a Si dangling bond (backed by three O) with added S near the interface of SiO2 on Si0.75Ge0.25(001) strained to Si, 3.6 Å into the amorphous SiO2 from interface 2 by HSE06 (remark: one site in one model; a lower structure may be missing; this method missed its lab check) => transition level above valence band of Si0.75Ge0.25 (0/-1) 0.02 eV
chromium-doped Hf<sub>0.5</sub>Zr<sub>0.5</sub>O<sub>2</sub> in the polar Pca2_1 phase, Cr on 12.5% of cation sites with compensating V_O on 3.12% of O sites, zero external stress, one special quasi-random Hf<sub>14</sub>Zr<sub>14</sub>Cr<sub>4</sub>O<sub>62</sub> cell, domain-wall-free switching with interchange of the spacer and polar layers by r²SCAN+rVV10 (remark: this method missed its lab check; real films switch at far lower fields) => intrinsic coercive field from the path's steepest slope (forward) 8.4 MV/cm, intrinsic coercive field from the path's steepest slope (backward) 5.3 MV/cm
an O vacancy near the interface of amorphous HfO2 on amorphous SiO2, 0.6 Å into the amorphous HfO2 from interface 2, total charge +2, reaction: H in the O vacancy + H on a nearby anion → the vacancy + H2 by r2SCAN (remark: one path at one site in one model; may include a change elsewhere in the stack; an end point may not be fully relaxed; the reactants have a lower arrangement; the products have a lower arrangement; only H's modes are counted; not checked against measurements) => zero-point correction to the forward barrier (with hydrogen) -0.151 eV, zero-point correction to the forward barrier (with deuterium) -0.107 eV, zero-point correction to the reverse barrier (with hydrogen) -0.016 eV, zero-point correction to the reverse barrier (with deuterium) -0.011 eV, zero-point correction to the reaction energy (with hydrogen) -0.135 eV, zero-point correction to the reaction energy (with deuterium) -0.095 eV
gaseous TMCTS, name: 2,4,6,8-tetramethylcyclotetrasiloxane by binary-encounter-Bethe (BEB) theory on G0W0 levels//ωB97X-D3(BJ) (remark: not checked against measurements) => electron energy at the peak of the ionization cross section 76 eV
GaN(10-10), with one F on each top Ga and one H on each top N, surface F atom (bonded to Ga, and to Mo of the adsorbate; level with the adsorbate-free surface's top heavy atom) beside reacted MoO2Cl2 (turned into Cl2FMoO2 (with F from the slab, on F and Ga)), coverage 1.01 per nm² by r²SCAN on r²SCAN+rVV10 geometries (remark: other products may be lower) => Bader charge of F (ground state) -0.76 e, Bader charge of F (with the core hole, counting its charge) -0.02 e
single Co atom adsorbed on Cu(111) with 1/4 of the top-layer Cu atoms replaced by Co by r²SCAN+rVV10 (remark: not checked against measurements; the added element's arrangement is assumed) => barrier for exchange with a surface atom 1.488 eV
bare Ir(111) slab, surface Ir atom (bonded to 9 Ir, and to F of the adsorbate; level with the adsorbate-free surface's top heavy atom; one of 2 alike) beside intact adsorbed TaF5, θ = 0.98 nm⁻² by r²SCAN ΔSCF on r²SCAN+rVV10 geometries (remark: its lab check passed, but had no case like this) => core-level Ir 4f7/2 binding energy (from the Fermi level, calibrated to one measured line) 60.62 eV, core-level Ir 4f7/2 binding-energy shift (relative to the substrate's own line) -0.19 eV, initial-state part of the Ir 4f7/2 shift (relative to the substrate's own line) -0.18 eV, final-state (screening) part of the Ir 4f7/2 shift (relative to the substrate's own line) -0.01 eV
amorphous Ga-Zn oxide (Ga:Zn = 1:1), O atom (neighbours Ga at 1.86 Å (which has 3 O), Ga at 1.91 Å (4 O), Zn at 1.98 Å (4 O); 2.84 Å from the defect) at an O vacancy holding one H (charge -1; as H on metal; the missing O was bonded to 1 Ga and 3 Zn; nearest metals Ga at 1.8 Å, Zn at 2.6 Å, Zn at 2.6 Å, Zn at 2.7 Å and Ga at 2.8 Å) by HSE06 on r²SCAN geometries (remark: such values missed their lab check; a learned potential made the glass; metals trap two of the electrons; includes a lasting rearrangement of the glass) => quadrupole coupling C_Q of ¹⁷O 6.00 MHz, field-gradient asymmetry η 0.43
the reaction Ni(CH2CHCH2)(Cp)* → Ni(cyclo[CCHCHCHCH])(CH2CHCH2)* + H* on Si-terminated NiSi2(111) precovered with 5.2 CH2CHCH2 per nm², 1.15 nm² cell by RPBE//rev-vdW-DF2 (remark: the surface itself rearranges; the layer rearranges into a lower form than its reference; the layer has a lower arrangement that the search missed; the saddle has no imaginary mode on a rigid slab; counts from the reactant's rearranged layer; the search may have missed a lower arrangement of the layer; a lower path may have been missed; the reactant is unbound in this method, so this means little) => activation barrier from the adsorbed reactant 2.93 eV
α-quartz SiO2(10-10) with 7.6 vicinal silanols per nm², recoil ejection of Si(OH) from the surface, single trajectory, 26.13 eV kick to the whole Si(OH) group along the outward normal (3 Si-O surface bonds, Si 1.35 Å below the topmost atom), 1.31 nm² cell at 0 K, fragment taken as the kicked atoms with the ligands they carried, less any lost on the way by r²SCAN molecular dynamics => rise of the departing fragment (at 5.13 fs) 0.53 Å, rise of the departing fragment (at 10.42 fs) 1.03 Å, rise of the departing fragment (at 17.06 fs) 1.57 Å, rise of the departing fragment (at 23.34 fs) 2.01 Å, rise of the departing fragment (at 32.02 fs) 2.52 Å, rise of the departing fragment (at 42.38 fs) 3.01 Å
the second intermediate in the aqueous cleavage of the Ge-O bond of Ge(OH)-OGeOH (a cluster model of GeO) by H3PO4, 3 further explicit waters, etchant at 1 mol/L, associative path; at this point: adduct by ωB97M-V/SMD//B3LYP-D4 => Ge-O Wiberg bond order (bond to the leaving group) 0.51, intrinsic atomic orbital charge on the central Ge 0.90 e, intrinsic atomic orbital charge on the leaving O -0.76 e
BaTiO<sub>3</sub> perovskite with 1 Zn on Ti sites and 1 oxygen vacancy per 8 f.u., lowest-energy config. found, stress = 0, SG Cm, pseudocubic a ≤ b ≤ c by PBEsol on r²SCAN+rVV10 geometries (remark: not checked against measurements) => mean Born effective charge of Zn along a 3.21 e, mean Born effective charge of Zn along b 3.21 e, mean Born effective charge of Zn along c 1.62 e, mean Born effective charge of O along a -2.99 e, mean Born effective charge of O along b -2.99 e, mean Born effective charge of O along c -2.75 e
wurtzite aluminium nitride, Sc dopant on an Al site adjacent to a vacancy on the Al sublattice, net magnetization 2 μB (q = +1), 3 μB (q = 0), metastable geometry for q = 0 by HISS (remark: the spin is unsure; may be a broken-symmetry spin state; the pair isn't bound at some charges; this method missed its lab check) => transition level above valence band (+1/0) 1.60 eV, transition level below conduction band (+1/0) 5.02 eV
zinc-blende CdTe (space group F-43m), F on Te's site, net spin 1 μB at charge 0 and 0 μB at charge -1 by DD-r²SCAN (remark: one charge is never the lowest (negative U); it has rearranged away from the named sites) => mass-weighted displacement ΔQ between the charge states (0/-1) 8.83 amu^½ Å, largest displacement of an atom between the charge states (0/-1) 0.68 Å
single Cu atom adsorbed on a two-monolayer pseudomorphic Cu film on Pt(111) by RPBE (remark: the same calculation in r2SCAN+rVV10 missed its lab check on metal adatoms; it's partly embedded in the top layer; the added element's arrangement is assumed) => adsorption energy from the free atom (negative if bound) -2.325 eV
the reaction Al(CH2CHCH2)(C2H5)2* → Al(C2H5)2* + CH2CHCH2* on Al-terminated NiAl(100) by harmonic transition-state theory on r²SCAN+rVV10//rev-vdW-DF2 (remark: the same calculation in rev-vdW-DF2 missed its lab check on barriers) => log10 of the forward rate constant in s⁻¹ (200 °C) 13.0, log10 of the forward rate constant in s⁻¹ (300 °C) 13.1, log10 of the forward rate constant in s⁻¹ (400 °C) 13.1, log10 of the backward rate constant in s⁻¹ (300 °C, per site at unit coverages) 6.4, log10 of the reaction probability per collision from the gas (300 °C) 0.0